LC-ωPBE-D3(BJ)/SMD//B3LYP-D4 with no outer waters gives the exchange reaction C2H2O4 + [MoO2(C2H2O4)(C2O4)(OH)]⁻ ⇌ H2O + [MoO2(C2HO4)(C2H2O4)(C2O4)]⁻ in aq. solution (ligand, in any protonation state: oxalate) (remark: not checked against measurements, and ωB97M-V/SMD's mean absolute error on binding constants is 9.3 log units) a base-10 logarithm of the equilibrium constant at 25 °C of -2.6.
ωB97M-V/SMD//B3LYP-D4 with 12 explicit outer waters predicts that the aqueous equilibrium [TiO(H2O)5]²⁺ + C4H6O5 ⇌ [TiO(C4H6O5)(H2O)4]²⁺ + H2O (ligand, in any protonation state: L-malate) (remark: not checked against measurements, and ωB97M-V/SMD's mean absolute error on binding constants is 2.5 log units) has a base-10 logarithm of the equilibrium constant at 25 °C of -0.4 and a ΔrG° at 25 °C of 2.4 kJ/mol.
ωB97M-V/SMD//B3LYP-D4 with 12 explicit outer waters predicts that aqueous complex formation ([Zr(C2H5NO2)(OH)2(H2O)4]^2+ + C2H5NO2 = [Zr(C2H4NO2)(C2H5NO2)(OH)(H2O)3]^2+ + 2 H2O) (ligand, in any protonation state: glycinate) (remark: not checked against measurements, and ωB97M-V/SMD's mean absolute error on binding constants is 2.5 log units) has a base-10 logarithm of the equilibrium constant at 25 °C of 4.4 and a ΔrG° at 25 °C of -25.0 kJ/mol.
PBE0-D3(BJ)/SMD//B3LYP-D4 with 12 explicit outer waters gives aqueous complex formation ([Hf(OH)2(H2O)6]^2+ + C7H6O3 = [Hf(C7H4O3)(H2O)6]^2+ + 2 H2O) (ligand, in any protonation state: salicylate) (remark: not checked against measurements, and ωB97M-V/SMD's mean absolute error on binding constants is 2.5 log units) a base-10 logarithm of the equilibrium constant at 25 °C of 9.8.
ωB97M-V/SMD//B3LYP-D4 with 12 explicit outer waters gives [Zr(OH)4(H2O)2](aq) + C4H6O4 ⇌ [Zr(C4H4O4)(OH)2(H2O)2](aq) + 2 H2O (ligand, in any protonation state: succinate) (remark: not checked against measurements, and ωB97M-V/SMD's mean absolute error on binding constants is 2.5 log units) a base-10 logarithm of the equilibrium constant at 25 °C of 4.3 and a ΔrG° at 25 °C of -24.4 kJ/mol.
r2SCAN-D4/SMD//B3LYP-D4 with 12 explicit outer waters predicts that the aqueous speciation reaction [TaO(OH)3(H2O)2] + C5H9NO4 = [Ta(C5H8NO4)(OH)4(H2O)] + H2O (ligand, in any protonation state: L-glutamate) (remark: not checked against measurements, and ωB97M-V/SMD's mean absolute error on binding constants is 2.5 log units) has a base-10 logarithm of the equilibrium constant at 25 °C of 1.0.
LC-ωPBE-D3(BJ)/SMD//B3LYP-D4 with no outer waters gives the aqueous equilibrium [Zr(OH)4(H2O)2] + C5H2F6O2 ⇌ [Zr(C5HF6O2)(OH)3(H2O)] + 2 H2O (ligand, in any protonation state: hexafluoroacetylacetonate) (remark: not checked against measurements, and ωB97M-V/SMD's mean absolute error on binding constants is 9.3 log units) a base-10 logarithm of the equilibrium constant at 25 °C of 11.1.
PBE0-D3(BJ)/SMD//B3LYP-D4 with 12 explicit outer waters predicts that [MoO4]²⁻(aq) + C7H6O3(aq) ⇌ [MoO3(C7H4O3)(H2O)]²⁻(aq) (ligand, in any protonation state: salicylate) (remark: not checked against measurements, and ωB97M-V/SMD's mean absolute error on binding constants is 2.5 log units) has a base-10 logarithm of the equilibrium constant at 25 °C of -0.5.
ωB97M-V/SMD//B3LYP-D4 with 12 explicit outer waters plus a DLPNO-CCSD(T) correction found without them predicts that the formation of [WO2(C7H4O3)(OH)(H2O)]⁻ from [WO3(OH)]⁻ and C7H6O3 in water (ligand, in any protonation state: salicylate) (remark: not checked against measurements, and ωB97M-V/SMD's mean absolute error on binding constants is 2.5 log units) has a base-10 logarithm of the equilibrium constant at 25 °C of 5.1.
PBE0-D3(BJ)/SMD//B3LYP-D4 with 12 explicit outer waters predicts that [TiO(C2H5NO2)(H2O)4]²⁺(aq) + C2H5NO2(aq) ⇌ [TiO(C2H5NO2)2(H2O)3]²⁺(aq) + H2O (ligand, in any protonation state: glycinate) (remark: not checked against measurements, and ωB97M-V/SMD's mean absolute error on binding constants is 2.5 log units) has a base-10 logarithm of the equilibrium constant at 25 °C of -0.1.
PBE0-D3(BJ)/SMD//B3LYP-D4 with 12 explicit outer waters gives the aqueous speciation reaction [Pt(OH)4(H2O)2] + C2H4O2 = [Pt(C2H3O2)(OH)3(H2O)2] + H2O (ligand, in any protonation state: acetate) (remark: not checked against measurements, and ωB97M-V/SMD's mean absolute error on binding constants is 2.5 log units) a base-10 logarithm of the equilibrium constant at 25 °C of 5.6.
r2SCAN-D4/SMD//B3LYP-D4 with 12 explicit outer waters predicts that [Hf(OH)4(H2O)2](aq) + C4H6O4 ⇌ [Hf(C4H4O4)(OH)2(H2O)2](aq) + 2 H2O (ligand, in any protonation state: succinate) (remark: not checked against measurements, and ωB97M-V/SMD's mean absolute error on binding constants is 2.5 log units) has a base-10 logarithm of the equilibrium constant at 25 °C of 4.4.
PBE0-D3(BJ)/SMD//B3LYP-D4 with 12 explicit outer waters predicts that the aqueous speciation reaction [RuO(OH)4] + C2H4O2 = [RuO2(C2H3O2)(OH)(H2O)] + H2O (ligand, in any protonation state: acetate) (remark: not checked against measurements, and ωB97M-V/SMD's mean absolute error on binding constants is 2.5 log units; a structure keeps a stray imaginary mode) has a base-10 logarithm of the equilibrium constant at 25 °C of 4.7.
PBE0-D3(BJ)/SMD//B3LYP-D4 with 12 explicit outer waters gives aqueous complex formation ([Zr(OH)2(H2O)6]^2+ + C2H5NO2 = [Zr(C2H4NO2)(OH)(H2O)4]^2+ + 3 H2O) (ligand, in any protonation state: acetohydroxamate) (remark: not checked against measurements, and ωB97M-V/SMD's mean absolute error on binding constants is 2.5 log units) a base-10 logarithm of the equilibrium constant at 25 °C of 10.8.
r2SCAN-D4/SMD//B3LYP-D4 with 12 explicit outer waters gives [TiO(OH)4]²⁻(aq) + C6H5NO2(aq) ⇌ [TiO(C6H4NO2)(OH)3]²⁻(aq) + H2O (ligand, in any protonation state: picolinate) (remark: not checked against measurements, and ωB97M-V/SMD's mean absolute error on binding constants is 2.5 log units) a base-10 logarithm of the equilibrium constant at 25 °C of 5.0.
r2SCAN-D4/SMD//B3LYP-D4 with 12 explicit outer waters predicts that the reaction of aqueous Ge(OH)4 with C6H6O to form Ge(C6H5O)(OH)3(H2O) (ligand, in any protonation state: phenolate) (remark: not checked against measurements, and ωB97M-V/SMD's mean absolute error on binding constants is 2.5 log units) has a base-10 logarithm of the equilibrium constant at 25 °C of -3.0.
r2SCAN-D4/SMD//B3LYP-D4 with no outer waters predicts that the exchange reaction H3PO4 + [WO2(HPO4)(OH)(H2O)2]⁻ ⇌ H2O + [WO2(H2PO4)2(OH)(H2O)]⁻ in aq. solution (ligand, in any protonation state: phosphate) (remark: not checked against measurements, and ωB97M-V/SMD's mean absolute error on binding constants is 9.3 log units) has a base-10 logarithm of the equilibrium constant at 25 °C of 6.6.